alpha-Bi2O2(SeO3) [Aem2], shells: O 2p / PBEsol-1/2 on O 2p / difference between the smallest direct and fundamental band gaps with PBEsol-1/2 applied to O 2p: 0.00 eV